Calculations on LiGeTaO5 (space group P21/c, no. 14) with r2SCAN meta-GGA (remark: without LO-TO splitting) yield a maximum zone-center phonon frequency (no LO-TO splitting) of 965 cm-1.